Calculated properties

* bare Ru(0001) surface, RuO4 adsorbed on a full inhibitor layer of aniline (bound by aniline → C6H6N* + ½ H2; 1.9 per nm²), 1.57 nm² supercell, gas pressure 10 Pa: transition-state theory on r2SCAN+rVV10 (remark: not checked against measurements; with estimated vibrations) base-10 logarithm of the equilibrium fractional coverage of the intact adsorbate at 250 °C, without reactions 0.0